Calculated properties

According to a mean-field microkinetic model on optB88-vdW//rev-vdW-DF2 (worse than guessing on published processes), Ir-on-Ir(111) thermal ALD (IrF6 → AlH3(N(CH3)3)) (doses: 10 Pa for 2 s then 100 Pa for 10 s, with 5 s purges) (remark: this model missed its lab check; no growth of Ir, with solid C favoured; that may be false, as this functional puts deposition too far uphill; the co-reactant alone keeps depositing its own metal) has a net number of Ir atoms deposited per unit area per cycle at 300 °C of 0.00 atoms/nm².
According to a mean-field microkinetic model on RPBE//rev-vdW-DF2 (worse than guessing on published processes), thermal ALD of IrSi on Si-terminated IrSi(011) (axes b < a < c) from Ir(EtCp)(cod), then SiH2Cl2 (doses: 10 Pa for 2 s then 100 Pa for 10 s, with 5 s purges, cod: 1,5-cyclooctadiene) (remark: this model missed its lab check; growth from the precursor alone may be false; the model has no sink for the precursor's carbon, so any that stays limits growth; some by-products' volatility is assumed; no growth of IrSi; that may be false, as this functional puts deposition too far uphill) has a net number of Ir atoms deposited per unit area per cycle at 100 °C of 0.00 atoms/nm², a net number of Si atoms deposited per unit area per cycle at 100 °C of 0.00 atoms/nm², a net number of Ir atoms deposited per unit area per cycle at 200 °C of 0.00 atoms/nm² and a net number of Si atoms deposited per unit area per cycle at 200 °C of 0.00 atoms/nm².